## ilmenite-type lithium tantalate [R$\bar{3}$], (0001) surface, 14.5-Å-thick slab
PBE results
EA: 2.19 eV

## ZrHfO4 [Pmmn], (010) surface, 5.3 Å film
PBE results
EA: 2.26 eV

## BiScSSeTe, atomically thin sheet
HSE06 results
remark: doubtful
EA: 4.66 eV

## Sb4Se3Te3 [C2/m], sheet, 2 layers
HSE06+D3(BJ) results
EA: 4.53 eV